r2SCAN+rVV10//rev-vdW-DF2 gives adsorbed SiH4 on the silicon-terminated (111) surface of C54-phase TiSi2 already bearing 5.9 iodine adatoms per square nanometer (cell cross-section 1.36 nm^2) (remark: the same calculation in rev-vdW-DF2 missed its lab check on clean surfaces; the layer has a lower arrangement that the search missed) an adsorption energy E_ads (negative = bound) of -0.21 eV.
ωB97M-V//ωB97X-D3(BJ) gives the bimolecular gas-phase exchange SiF4 + SiH(CH3)3 → SiHF3 + SiF(CH3)3 (remark: not checked against measurements) an enthalpy barrier at 298 K with respect to the free reactants on the singlet potential energy surface of 138.3 kJ mol⁻¹.
DFT-LDA gives non-polar orthorhombic HfO2 (space group Pbcn) co-doped with 6.25 cat.% Sc and 3.12 cat.% Mo (0 GPa, Hf29Sc2MoO64 quasirandom supercell, single configuration) (remark: not checked against measurements) a smallest pseudocubic lattice constant of 4.868 Å, a second-longest pseudocubic lattice parameter of 5.142 Å and a maximum pseudocubic lattice parameter of 5.644 Å.
r2SCAN+rVV10 gives a top Si atom (originally bonded to 4 O) carrying 2 CH3COO (the surface has 2 H on its O atoms) on amorphous SiO2 with 1.4 free OH per nm² (1.45 nm² cell) (remark: a state may be metastable; another Si also takes a fifth neighbour, which the equation doesn't show; one patch of a glass that a learned potential made; the site is in a strained three-membered ring; the surface is metastable, as it has a lower form) a displacement of the Si atom toward the vacuum of 0.85 Å and a number of bonds still linking the Si atom to the surface of 1.